First-principles data

Task: estimate the r2SCAN on r2SCAN+rVV10 geometries result for a freestanding (112)-oriented tetragonal Hf0.5Zr0.5O2 (P42/nmc) thin film with a thickness of 8 cation layers (indices based on a 3.6 × 3.6 × 5.2 Å unit cell, layered Hf/Zr ordering, 1 adsorbed H2O per face, 37 Å² surface cell) (remark: not checked against measurements; it may have no barrier to the lower form; sensitive to the arrangement of H; only metastable).
Answer: magnitude of the difference between its faces' vacuum levels 0.22 eV